Computed values

ordered Mg<sub>0.25</sub>Cd<sub>0.75</sub>O (Cmmm), Imma order / DFT-r2SCAN / energy difference ΔE with respect to the Cmmm ordered configuration: 0.000 meV atom⁻¹
CaSnBi<sub>2</sub>O<sub>8</sub> (Cmm2) / DFT-HSE06 (remark: doubtful: it includes the strain energy of another functional's geometry) / energy difference ΔE with respect to the Cmmm ordered configuration: 7.549 meV atom⁻¹
ordered Ba<sub>0.75</sub>Ca<sub>0.25</sub>Te<sub>0.5</sub>Se<sub>0.5</sub> (Ima2) / AM05 (remark: doubtful: it includes the strain energy of another functional's geometry) / energy difference ΔE with respect to the Cmmm ordered configuration: -38.17 meV atom⁻¹